{"compound": "reaction HfCp2(NH)* + H* → HfCp(NH)* + CpH* on Hf/N-terminated HfN(100)", "method": "rev-vdW-DF2", "remark": "the saddle is only one stage's, and another may be higher; the barrier may be far too high, as the path may not begin at the reactant's lowest pose; DFT didn't follow the whole path", "Hf-C distance in the transition state (breaking bond) [Å]": 2.43, "C-H distance in the transition state (forming bond) [Å]": 1.71, "magnitude of the transition state's imaginary frequency (rigid slab) [cm-1]": 912, "net Bader charge on the adsorbate in the transition state [e]": -1.19, "zero-point correction to the forward barrier [eV]": -0.02}